{"formula": "CsCl-type AgMg", "xc": "GGA-PBEsol", "B0 [GPa]": 75, "expt.": "bulk modulus = 64.8 GPa (beta', single crystal, 350 K, from single-crystal elastic constants)"}